| compound | space group | case | functional | remark | electron band mass [m_0] |
|---|---|---|---|---|---|
| rhombohedral AlGa2ScO6 | R3 | under +2.4% shear between [11-20] and [1-100] | PBE | - | 0.36 |
| Bi2GaInS6 | P-6m2 | +3% uniaxial strain along [0001] | GLLB-SC | - | 0.94 |
| orthorhombic SnTi2Ba3O9 | Cmmm | - | PBE | doubtful | 1.60 |
| orthorhombic Cd5S3SeTe | Imm2 | - | LDA | - | 0.06 |
| tetragonal ZnCs3Br5 | I4/mcm | (001) biaxial strain, ε = -4.5% | r2SCAN | - | 0.42 |
| La2ZrN2S2 | P-6m2 | - | vdW-DF-cx | doubtful: the gap is so narrow that the bands may be inverted | 0.23 |
| triclinic ZrHf3O8 | P1 | (001) biaxial strain, ε = -1.5% | r2SCAN | doubtful | 1.65 |
| GaAlBN3 | P3m1 | - | rev-vdW-DF2 | - | 0.85 |
| cubic Ir2MgO4 | Fd-3m | (001) biaxial strain, ε = +2% | PBEsol | doubtful | 0.52 |
| ScTaO4 | Cmmm | - | LDA | - | 0.86 |
| orthorhombic TiHfSr2O6 | Pmm2 | - | PBE | - | 2.17 |
| Ga5AlAs5P | P3m1 | - | PBE | - | 0.04 |